Calculated properties

4H-silicon carbide, Os_Si, quasi-cubic (k) Si site, total magnetic moment 1 μB for q = +1 and 0 μB for q = 0, metastable configuration for q = 0 / r2SCAN meta-GGA (remark: such barriers missed their lab check, and real ones can be far lower) / Marcus barrier for hole capture in charge state 0 0.40 eV
reaction Ru(C6H6)(tmm)* → Ru(cyclo[CCHCHCHCHCH])(tmm)* + H* on Ru(0001), tmm: trimethylenemethane / harmonic transition-state theory on rev-vdW-DF2 (remark: this method missed its lab check on barriers) / log10 of the forward rate constant in s⁻¹ at 200 °C 6.6 / log10 of the forward rate constant in s⁻¹ at 300 °C 7.6 / log10 of the forward rate constant in s⁻¹ at 400 °C 8.3 / common logarithm of the rate constant of the back reaction in s⁻¹ per site, at 300 °C and unit coverages -20.9 / log10 of the reaction probability per gas-surface collision at 300 °C 0.0
gaseous tBu-dad⁻, doublet, anion of: 1,4-di-tert-butyl-1,4-diazabutadiene / ωB97X-D3(BJ) / highest Hirshfeld spin density on any one CH3 group 0.02 / Hirshfeld spin population on each C atom that bears no H 0.02 / Hirshfeld spin population on each N atom 0.30 / spin population of each CH moiety from Hirshfeld analysis 0.14
Pd on Mo's site in free-standing monolayer 2H-MoS2 / dielectric-dependent range-separated hybrid r2SCAN (remark: such values missed their lab check) / (−1/0) thermodynamic transition level above the valence band edge 1.90 eV / (−1/0) thermodynamic transition level below the conduction band edge 0.85 eV / defect level ε(0/-1) with respect to the vacuum level -4.76 eV / (−2/−1) thermodynamic transition level above the valence band edge 2.91 eV / (−2/−1) thermodynamic transition level below the conduction band edge -0.15 eV / defect level ε(-1/-2) with respect to the vacuum level -3.75 eV
amorphous phase of Y2Si2O7, reaction Si-O + H2O → Si-OH + H-O of one molecule with one Si-O bond, mean value for 2 representative bonds / r2SCAN on r2SCAN+rVV10 geometries (remark: barely checked against measurements; a learned potential made the glass; probably about 0.2 eV too low, to judge by coupled cluster on molecules; the search is unsure in glasses with a metal; many such bonds gave no path; the molecule may have easier ways to react; includes the molecule's move from another atom, where it may react more easily; at some sites a higher saddle may lie on the way) / barrier height from the molecule's lowest-energy configuration adjacent to the bond 1.07 eV
the reaction Mo(C2H5)* → Mo* + C2H5* on Mo(110) / harmonic transition-state theory on optB88-vdW//rev-vdW-DF2 (remark: the same calculation in rev-vdW-DF2 missed its lab check on barriers) / log10 of the forward rate constant in s⁻¹ at 200 °C 11.4 / log10 of the forward rate constant in s⁻¹ at 300 °C 11.6 / log10 of the forward rate constant in s⁻¹ at 400 °C 11.7 / common logarithm of the rate constant of the back reaction in s⁻¹ per site, at 300 °C and unit coverages 9.1
germanium, N_Ge, spin magnetic moments of 1 and 0 μB in charge states 0 and -1, respectively, metastable in charge state 0 / r2SCAN meta-GGA (remark: such values missed their lab check) / effective phonon energy at charge 0, 0/-1 configuration coordinate 15 meV / structural relaxation energy of the q = -1 state from the atomic positions of the q = 0 state 0.18 eV / Huang–Rhys factor S for relaxation in charge state -1 from the geometry of charge state 0 11 / effective phonon energy at charge -1, 0/-1 configuration coordinate 16 meV
Si [Fd-3m], Mg on Si's site at the 90° Shockley partial, Burgers vector 1/6⟨112⟩, line along ⟨110⟩, glide plane (111), core structure: glide set, with the double-period reconstruction, one defect per 15.4 Å of line / HSE06 on r2SCAN geometries (remark: the same calculation in r2SCAN missed its lab check) / defect–dislocation binding energy at midgap E_F, q = 0 at the core and q = -1 in the bulk, positive for attraction 1.22 eV / binding energy to the dislocation in charge state +1 (positive = attractive) 1.26 eV / binding energy to the dislocation in charge state 0 (positive = attractive) 1.35 eV / binding energy to the dislocation in charge state -1 (positive = attractive) 1.04 eV / binding energy to the dislocation in charge state -2 (positive = attractive) 1.04 eV
amorphous In-Ga-Zn oxide (In:Ga:Zn = 1:3:2), O atom (bonded to 3 In and 1 Zn; 3.12 Å from the defect) at an O vacancy (charge +2; the missing O was bonded to 1 In and 2 Ga; nearest metals Ga at 2.2 Å, In at 2.6 Å, Ga at 3.0 Å, Zn at 3.4 Å and In at 3.5 Å) / r2SCAN meta-GGA (remark: such values missed their lab check; a learned potential made the glass; includes a lasting rearrangement of the glass; the sign means little, as η is near 1) / ¹⁷O QCC (C_Q) -2.77 MHz / EFG asymmetry parameter η 0.93
O-loss channel forming Cr(O)H2⁻ in DEA to gaseous CrO2H2 / B2GP-PLYP-D3(BJ)//ωB97X-D3(BJ) (remark: not checked against measurements; the double hybrid and the other functionals disagree) / minimum energy thermochemically required for the reaction at 0 K 4.38 eV
V_S defect in the vicinity of the interface between hBN and the MoS2 monolayer, 1.5 Å into the monolayer MoS2 from interface 1, total charge +1, reaction: H in the S vacancy → the vacancy + H on a nearby anion / HISS + transition-state theory with a kT/h prefactor (remark: one path at one site in one model; may include a change elsewhere in the stack; not checked against measurements) / lg(k_f/s⁻¹), ZPE-corrected, at 125 °C -9.8 / lg(k_f/s⁻¹), ZPE-corrected, at 400 °C -0.3 / zero-point-corrected log10 of the reverse reaction rate in s⁻¹ at 125 °C -2.9 / zero-point-corrected log10 of the reverse reaction rate in s⁻¹ at 400 °C 3.8
TiSi2 [Fddd], stoichiometric crystal, with a the shortest axis and c the longest / PBEsol + transition-state theory with r2SCAN vibrations (remark: the same calculation in r2SCAN missed its lab check on diffusion in compounds; leaves out a mechanism that could be faster; a lower path may exist) / activation energy for net-transport (non-tracer) diffusion of whole formula units along the c axis at 300 °C 5.09 eV / common logarithm of the c-axis net-transport diffusivity (not the tracer value) of whole formula units in cm²/s at 100 °C -66.9 / common logarithm of the c-axis net-transport diffusivity (not the tracer value) of whole formula units in cm²/s at 300 °C -43.0 / common logarithm of the c-axis net-transport diffusivity (not the tracer value) of whole formula units in cm²/s at 400 °C -36.3
the reaction Al(C2H5)Cl2* → Al(C2H5)Cl* + Cl* on Al/Rh-terminated RhAl(110) / RPBE//rev-vdW-DF2 / activation energy from the adsorbed reactant 0.10 eV / transition-state energy referenced to the vapour-phase reactant -0.65 eV
clean Cu(111), inhibitor layer of (diethylamino)trimethylsilane (bound by SiMe3(NEt2) → SiC7H18N* + ½ H2), supercell area 1.48 nm², surface density 0.7 molecules per nm² / r2SCAN+rVV10 (remark: this layer may not form) / mean net Bader charge of the largest adsorbed fragment per molecule 0.56 e / change in the surface-normal dipole moment per cell compared with the uninhibited surface, positive if its positive end is on the vacuum side 1.37 e Å
layered hexagonal AlN alloyed with Zn and Ti (12.5% and 12.5% of the cation sublattice, respectively), flat layers imposed, cell and ions relaxed to zero stress, single Al36Zn6Ti6N48 SQS cell / r2SCAN+rVV10 / effective CN of N 4.5 / mean bond length of nitrogen atoms 1.962 Å
reaction HfOI(g) + e⁻ → HfI(g) + O⁻(g) / B2GP-PLYP-D3(BJ)//ωB97X-D3(BJ) (remark: not checked against measurements; spin-contaminated) / minimum energy thermochemically required for the reaction at 0 K 6.46 eV
one F atom replacing one O atom in amorphous In-Ga-Zn oxide (In:Ga:Zn atomic ratio 4:2:3), where the host O had bonds of 1.80 Å to Ga, 1.89 Å to Zn and 2.14 Å to In / HSE06 (relaxed in HSE06) (remark: a learned potential made the glass; not checked against measurements; one site in one model) / O vacancy filling energy relative to ½F2 (q = 0 empty, q = +1 filled, E_F at the CBM, negative if exothermic) -4.04 eV
free-standing (111) slab of monoclinic (P21/c) ZrO2 with 3 cation layers, clean slab with optimized in-plane lattice vectors, areas as cleaved / r2SCAN+rVV10 (remark: not checked against measurements) / mean metal–ligand bond distance ⟨d⟩ in metal layer 1 numbered from the surface and averaged over the two faces 2.101 Å / mean metal–ligand bond distance ⟨d⟩ in metal layer 2 numbered from the surface and averaged over the two faces 2.120 Å
gas-phase reaction MoOF4 + SiH(OSiH3)3 → MoH(OSi(OSiH3)3)F4, second reactant: a molecular model of a hydride; surface modeled: silica / ωB97X-D3(BJ) / q_Hirshfeld(Mo) in the first reactant 1.13 e / bond distance d(Si–H) (reactant 2, reacting bond) 1.47 Å / Si–H Mayer bond order in the second reactant (reacting bond) 0.97 / q(Si) (Hirshfeld, reacting atom of reactant 2) 0.56 e
reaction [Zn(NH3)4]²⁺ + NH3 ⇌ [Zn(NH3)5]²⁺ in aqueous solution / ωB97M-V/SMD//B3LYP-D4 with no outer waters (remark: this method missed its lab check; the method's mean absolute error on like measurements is 8.1 log units) / log K for binding at 25 °C -1.1 / standard Gibbs free energy of reaction at 25 °C 6.4 kJ/mol
β-Si3N4(0001) surface with 6.0 NH2 groups and 6.0 NH groups per nm², etch step (*N)2(*NH)SiF + H2O(g) → (*N)2SiF(OH)···*NH2 (H2O adding across the Si-N back bond (to *NH); biaxially strained by +4%), 1.62 nm² surface cell / r2SCAN+rVV10 (remark: not checked against measurements) / energy of adsorption before reaction (negative = favourable) -0.44 eV / energy change on forming the product from the separated reactants 0.41 eV
reaction Al(CH3CH(CH2)CH3)2(Cp)* → Al(CH3CH(CH2)CH3)(Cp)* + CH3CH(CH2)CH3* on Al-terminated RuAl(100) / optB88-vdW//rev-vdW-DF2 (remark: this method puts whole depositions too far uphill) / reaction energy with each species adsorbed separately 0.01 eV
m-hafnium oxide, (C_O + F_O) complex, charge +2, spin 1/2, on the O site with 3 Hf at a mean 2.08 Å and the O site with 3 Hf at a mean 2.08 Å, about C1 symmetry, nucleus: O with 4 Hf at 2.09 to 2.23 Å, 2.68 Å from the atom with the most spin / HSE06 hybrid DFT / local p-channel spin population (PAW-sphere projection) 0.008 electrons
Hg2Cd [I4/mmm], r²SCAN geometry / PBEsol + Boltzmann transport with a constant mean free path (remark: not checked against measurements; the lattice has imaginary phonons at 295 K in one or more functionals) / three-axis-averaged transverse orbital Δρ/ρ(0) at Bℓ = 100 T nm (ℓ the mean free path) 2.0 % / three-axis-averaged transverse orbital Δρ/ρ(0) at Bℓ = 1000 T nm (ℓ the mean free path) 42 % / longitudinal orbital magnetoresistance Δρ/ρ at Bℓ = 100 T nm, averaged over three axes 1.4 % / longitudinal orbital magnetoresistance Δρ/ρ at Bℓ = 1000 T nm, averaged over three axes 24 %
amorphous InGaO_x (In/Ga = 3/1), In atom (bonded to 5 O and 1 H; to 6 O without the defect; 2.16 Å from the defect) at an O vacancy holding one H (charge +1; as H on metal; the missing O was bonded to 4 In; nearest metals In at 2.0 Å, In at 2.4 Å, In at 2.5 Å, In at 2.6 Å and In at 3.2 Å) / r2SCAN meta-GGA (remark: not checked against measurements; a learned potential made the glass; without the cell's charged background, about 0.2 eV higher per unit of positive charge; with the core hole its sign may differ) / ΔE_B(In 1s, initial state) with respect to the pristine-film In average -0.25 eV / In 1s binding energy shift in the initial-state approximation, relative to the same atom without the defect 0.28 eV
the reaction CHNH2* → CHNH* + H* on Al-terminated γ-TiAl(110) / r2SCAN+rVV10//rev-vdW-DF2 (remark: the same calculation in rev-vdW-DF2 missed its lab check; the slab's lower magnetic state isn't used) / activation energy from the adsorbed reactant 0.99 eV
gas-phase reaction AsH2(NHMe) → AsH + MeNH2 / transition-state theory on r2SCAN-D4//PBE0-D3(BJ) (remark: not checked against measurements; the products need a change of spin) / log10 k∞ (s⁻¹) at 200 °C -6.4 / log10 k∞ (s⁻¹) at 300 °C -2.9 / log10 k∞ (s⁻¹) at 400 °C -0.5
clean Si(001)-(2×1) surface, ε_xx = ε_yy = −1.5%, reaction Sn (second layer) + Si (top layer) → Sn (top layer) + Si (second layer) (direct exchange between the top two layers; the two bonded atoms swap places directly, with no adatom or vacancy to help), 2.29 nm² surface cell / r2SCAN+rVV10 (remark: not checked against measurements; a bare dimer is flat rather than buckled in some state; a spin crossing wasn't calculated; a structure isn't fully relaxed; its electronic state is in doubt) / barrier height 0.93 eV / reverse reaction barrier measured from an intermediate 1.43 eV / maximum uphill energy along the reaction pathway, from any state to any later one 0.93 eV
gallium arsenide, Si_As / HSE06 hybrid DFT / nearest-neighbor Si-Ga distance (charge state 0) 2.37 Å / displacement of Si from the lattice site in charge state 0 0.01 Å
SiO2 on Si(001), added N atom (bonded to 3 Si at 1.79 to 1.85 Å; 1.2 Å into the Si from the interface) at a Si dangling bond (backed by three Si, a model of the Pb1 centre) with N in place of the Si (charge 0; 1.2 Å into the Si from the interface) in a stack / r2SCAN ΔSCF on HSE06 geometries (remark: atoms' shifts narrowly missed their lab check; one small model of the interface) / XPS binding energy of N 1s from the silicon valence-band edge, calibrated to a single measured peak 397.50 eV
amorphous TiO2 with 4.1 OH per nm², reaction MoCl5 → MoCl4* + Cl* at a full inhibitor layer of (dimethylamino)trimethylsilane (bound by SiMe3(NMe2) + H* → SiC3H9* + C2H7N; 3.4 per nm²), less one molecule per cell,, 1.46 nm² cell / rev-vdW-DF2//r2SCAN+rVV10 (remark: not checked against measurements; a product has no bond to the surface, and might desorb; one patch of a glass that a learned potential made) / ΔE_rxn (separated reactants → adsorbed products) -1.05 eV
transition state of the gas-phase protolysis WH2Cp2 + N2H4 → WH2(NH2NH)Cp + CpH, singlet pathway / ωB97X-D3(BJ) / length of the W-C bond being cleaved 2.79 Å / MBO of the breaking W–C bond 0.51 / length of the H-N bond being cleaved 1.36 Å / MBO of the breaking H–N bond 0.35 / r(W–N) for the bond being formed 2.08 Å / MBO(W···N) for the bond being formed 1.21